* matlockite-type CeOCl, (100) surface plane, 6.0-Å-thick slab: DFT-LDA (remark: doubtful: it includes the strain energy of another functional's geometry) surface energy 0.99 J/m²
* tetragonal Cu3Pd (No. 139), (100) surface plane, 5.5-Å-thick slab: r²SCAN surface energy 1.73 J/m²
* CsAgCl2 (P4/nmm), (100) surface, 5.0 Å film: HSE surface energy 0.14 J/m²
* tetragonal RhRuHf2 (No. 123), (110) surface plane, 4.5-Å-thick slab: MACE-MPA-0 (machine-learned potential) surface energy 1.71 J/m²